Ga$_{3}$InAs$_{4}$ with +1.2% applied strain
functional: golden rule on k·p from HSE with spin-orbit coupling, exact exchange interpolated by composition
radiative coefficient B: 1.17 10⁻¹⁰ cm³/s